rVV10 gives Hf3S5Se (R3) a formation energy from the elements of -1.63 eV per atom.
WC gives Se3Y2 (#12) (remark: doubtful: it includes the strain energy of another functional's geometry) a formation energy from the elements of -1.91 eV per atom.
DFT (LDA) gives KN2Ta (#122) (remark: doubtful: it includes the strain energy of another functional's geometry) a formation energy from the elements of -1.14 eV per atom.
WC gives AlAs3Ga4N2 (#160) (remark: doubtful: it includes the strain energy of another functional's geometry) a formation energy from the elements of -0.26 eV per atom.
PET-OMat-S (machine-learned potential) gives As2Ga5Sb3 (#44) a formation energy from the elements of -0.20 eV per atom.
DFT (LDA) predicts that Ti3Ga5 (Pmmm) has a formation energy from the elements of -0.52 eV per atom.
DFT (LDA) predicts that TaRhIrAl (Pmmm) has a formation energy from the elements of -0.60 eV per atom.
rMS-RPBEl predicts that P2YZr (#166) has a formation energy from the elements of -1.54 eV per atom.
DFT-PBEsol predicts that BCIn2Zr4 (#164) has a formation energy from the elements of -0.62 eV per atom.
PET-MAD-S 1.6 (machine-learned potential) gives HgMg2SSe2 (#156) a formation energy from the elements of -1.11 eV per atom.
DFT (LDA) predicts that AsSBr (P-1) has a formation energy from the elements of -0.66 eV per atom.
DFT (r2SCAN) gives IrMgScSn (#216) a formation energy from the elements of -0.62 eV per atom.
MS0 predicts that CoDySi (#129) has a formation energy from the elements of -0.63 eV per atom.
SevenNet-l3i5 (machine-learned potential) predicts that FeRu3Pt8 (C2/m) (remark: not the ground state) has a formation energy from the elements of -0.03 eV per atom.
DFT (LDA) predicts that Y2AsO2 (I4/mmm) has a formation energy from the elements of -2.98 eV per atom.
MACE-MPA-0 (machine-learned potential) gives KNO3-III a formation energy from the elements of -1.19 eV per atom. Measurements on KNO3 (Pnma) find a formation enthalpy of -494.63 kJ/mol (298.15 K).